Computed values

crystal	space group	case	theory	remark	result
ZrSi2	Cmcm	free-standing 0.59 nm diameter [100] nanowire, 6 atoms per repeat, as Zr2Si4, 300 K, current along the wire	RPBE on rescaled r2SCAN geometries	not checked against measurements	ballistic electrical conductance for a chemical potential shift of -0.2 eV 4.89 G₀; ballistic electrical conductance for a chemical potential shift of -0.1 eV 4.12 G₀; ballistic electrical conductance for a chemical potential shift of +0.1 eV 2.67 G₀; ballistic electrical conductance for a chemical potential shift of +0.2 eV 2.13 G₀
Al3Pd2	P-3m1	freestanding NW (wire axis ∥ [10-10], D = 0.64 nm), 15 atoms per repeat, as Al9Pd6, 300 K, current along the wire	PBEsol + non-self-consistent spin-orbit coupling on rescaled r2SCAN geometries	not checked against measurements; partly reconstructed from the ideal cut	ballistic electrical conductance for a chemical potential shift of -0.2 eV 3.75 G₀; ballistic electrical conductance for a chemical potential shift of -0.1 eV 3.45 G₀; ballistic electrical conductance for a chemical potential shift of +0.1 eV 2.95 G₀; ballistic electrical conductance for a chemical potential shift of +0.2 eV 1.61 G₀
Si2Ti	Cmcm	freestanding NW (wire axis ∥ [001], D = 0.95 nm), 18 atoms per repeat, as Ti6Si12, 300 K, current along the wire	DFT-r2SCAN	not checked against measurements; magnetic here, unlike the bulk, perhaps spuriously; its moments gain little, and may vanish with more k-points	ballistic conductance 3.44 G₀; specific ballistic conductance G_b/A 0.372 ×10¹⁵ S/m²; ballistic conductance per unit area normalised by its bulk value 0.993; conductivity relative to bulk at the same constant relaxation time 0.517; ballistic conductance fraction max(G↑, G↓)/(G↑ + G↓) 50 %
Al3Zr	I4/mmm	freestanding NW (wire axis ∥ [110], D = 0.96 nm), D023 structure, 24 atoms per repeat, as Al18Zr6, 300 K, current along the wire	DFT-r2SCAN	not checked against measurements; magnetic here, unlike the bulk, perhaps spuriously; functionals differ widely on its moments; another spin state competes	ballistic electrical conductance for a chemical potential shift of -0.2 eV 2.80 G₀; ballistic electrical conductance for a chemical potential shift of -0.1 eV 1.81 G₀; ballistic electrical conductance for a chemical potential shift of +0.1 eV 2.71 G₀; ballistic electrical conductance for a chemical potential shift of +0.2 eV 2.34 G₀
Co	P6_3/mmc	freestanding NW (wire axis ∥ [10-10], D = 1.19 nm), 46 atoms per repeat, 300 K, current along the wire	RPBE on rescaled PBEsol geometries	not checked against measurements; a lower magnetic state may have been missed	ballistic electrical conductance for a chemical potential shift of -0.2 eV 10.8 G₀; ballistic electrical conductance for a chemical potential shift of -0.1 eV 13.1 G₀; ballistic electrical conductance for a chemical potential shift of +0.1 eV 12.0 G₀; ballistic electrical conductance for a chemical potential shift of +0.2 eV 11.3 G₀
Al2Au	Fm-3m	freestanding NW (wire axis ∥ [100], D = 0.48 nm), 6 atoms per repeat, as Al4Au2, 300 K, current along the wire	RPBE on rescaled r2SCAN geometries	not checked against measurements	ballistic electrical conductance for a chemical potential shift of -0.2 eV 2.01 G₀; ballistic electrical conductance for a chemical potential shift of -0.1 eV 2.89 G₀; ballistic electrical conductance for a chemical potential shift of +0.1 eV 2.70 G₀; ballistic electrical conductance for a chemical potential shift of +0.2 eV 2.96 G₀
AlOs	Pm-3m	freestanding NW (wire axis ∥ [111], D = 0.81 nm), 20 atoms per repeat, as Al10Os10, 300 K, current along the wire	RPBE on rescaled r2SCAN geometries	not checked against measurements; partly reconstructed from the ideal cut; functionals differ widely on its moments	ballistic conductance 4.23 G₀; specific ballistic conductance G_b/A 0.617 ×10¹⁵ S/m²; ballistic conductance per unit area normalised by its bulk value 0.456; conductivity relative to bulk at the same constant relaxation time 0.209; ratio of majority-spin to total ballistic conductance 48 %
NZr	Fm-3m	freestanding NW (wire axis ∥ [100], D = 1.03 nm), 32 atoms per repeat, as Zr16N16, 300 K, current along the wire	PBEsol on rescaled r2SCAN geometries	not checked against measurements	ballistic electrical conductance for a chemical potential shift of -0.2 eV 8.54 G₀; ballistic electrical conductance for a chemical potential shift of -0.1 eV 9.60 G₀; ballistic electrical conductance for a chemical potential shift of +0.1 eV 10.5 G₀; ballistic electrical conductance for a chemical potential shift of +0.2 eV 11.9 G₀
Ta2Si	I4/mcm	free-standing 0.45 nm diameter [100] nanowire, 6 atoms per repeat, as Ta4Si2, 300 K, current along the wire	DFT-r2SCAN	not checked against measurements	ballistic electrical conductance for a chemical potential shift of -0.2 eV 2.00 G₀; ballistic electrical conductance for a chemical potential shift of -0.1 eV 2.04 G₀; ballistic electrical conductance for a chemical potential shift of +0.1 eV 2.18 G₀; ballistic electrical conductance for a chemical potential shift of +0.2 eV 2.92 G₀
HfSi2	Cmcm	freestanding NW (wire axis ∥ [100], D = 1.48 nm), 39 atoms per repeat, as Hf13Si26, 300 K, current along the wire	PBEsol on rescaled r2SCAN geometries	not checked against measurements; partly reconstructed from the ideal cut; very sensitive to the Fermi level	ballistic conductance 3.82 G₀; specific ballistic conductance G_b/A 0.174 ×10¹⁵ S/m²; ballistic conductance per unit area normalised by its bulk value 0.463; conductivity relative to bulk at the same constant relaxation time 0.201
RhSi	Pnma	freestanding NW (wire axis ∥ [100], D = 0.61 nm), 12 atoms per repeat, as Rh6Si6, 300 K, current along the wire	PBEsol on rescaled r2SCAN geometries	not checked against measurements; functionals differ widely on its moments	ballistic electrical conductance for a chemical potential shift of -0.2 eV 2.39 G₀; ballistic electrical conductance for a chemical potential shift of -0.1 eV 1.51 G₀; ballistic electrical conductance for a chemical potential shift of +0.1 eV 2.04 G₀; ballistic electrical conductance for a chemical potential shift of +0.2 eV 2.22 G₀
AlCu3	Pmmn	freestanding NW (wire axis ∥ [100], D = 0.47 nm), with the a axis shorter than b, 6 atoms per repeat, as Al2Cu4, 300 K, current along the wire	DFT-r2SCAN	not checked against measurements	ballistic electrical conductance for a chemical potential shift of -0.2 eV 3.99 G₀; ballistic electrical conductance for a chemical potential shift of -0.1 eV 4.00 G₀; ballistic electrical conductance for a chemical potential shift of +0.1 eV 4.22 G₀; ballistic electrical conductance for a chemical potential shift of +0.2 eV 4.70 G₀